Formula & Symmetry & Case & Theory & Remark & Result \\
\hline
LiGaO2 & Pna21 & - & r2SCAN & - & magnetic moment per atom 0.00 μB per atom \\
barium silver indium telluride (Ba$_{2}$AgInTe$_{4}$) & I$\bar{4}$2m & - & r2SCAN+rVV10 & - & B$_{0}$ 37 GPa \\
niobium tin carbide (Nb$_{3}$Sn$_{2}$C$_{2}$) & R$\bar{3}$m & - & r2SCAN & - & E$_{form}$ -0.39 eV per atom \\
Mg8TiHg7 & I4/mmm & - & r2SCAN & - & calculated band-gap energy 0.00 eV \\
rubidium barium oxide (RbBa$_{4}$O$_{4}$) & I4/m & compare: mixture & RPBE & - & GGA-RPBE atomic volume 26.75 Å³ per atom; ΔE$_{f}$ (RPBE) -1.991 eV per atom; maximum local magnetic moment (RPBE) 0.05 Bohr magnetons \\
Bi2TiO5 & Cmc21 & - & HSE06 & - & calculated band-gap energy 3.89 eV \\
Li$_{2}$Si$_{7}$As$_{6}$ & C2/m & - & r2SCAN+rVV10 & - & Wulff-averaged surface energy 0.45 J/m²; fractional area of the dominant set of symmetry-equivalent faces on the Wulff polyhedron 50 %; flatness of the crystal's equilibrium form 1.65; particle elongation (Gibbs–Wulff construction) 2.09; equilibrium crystal shape (ECS) sphericity Ψ 0.73; formation energy at a particle size of 5 nm -0.115 eV per atom \\
RbTlPdI4 & P4/mmm & (112) surface, against: TiO2 & r2SCAN+rVV10 & about 1.2 eV less on a face of like energy & E$_{vac}$ − E$_{VBM}$ (semilocal DFT) 5.87 eV; semilocal electron affinity χ = E$_{vac}$ − E$_{C}$ 4.94 eV \\
tetragonal Nb$_{5}$Ge$_{3}$(101) surface & - & - & r2SCAN & - & work function 4.02 eV \\
Cs$_{5}$SbO$_{5}$ & Pna2$_{1}$ & spin polarization neglected & r2SCAN & - & mass density 4.80 g/cm3; E$_{coh}$ per atom 3.36 eV per atom \\
Ga3BN4 & Cm & - & HSE06 & - & calculated band-gap energy 3.64 eV \\
AlSiS & R$\bar{3}$m & neutral vacancy on the S sublattice, S-rich chemical potentials & HSE06 & - & E$_{f}$ 4.29 eV \\